Task: estimate the DD-RSH-CAM result for Mn on In's site in InAl3P4 in P-43m (an ordered alloy).
Answer: shortest Mn–P bond length, q = +1 2.46 Å, Mn dopant offset from the lattice site at q = +1 0.02 Å, shortest Mn–P bond length, q = 0 2.48 Å, Mn dopant offset from the lattice site at q = 0 0.00 Å, shortest Mn–P bond length, q = -1 2.49 Å and Mn dopant offset from the lattice site at q = -1 0.00 Å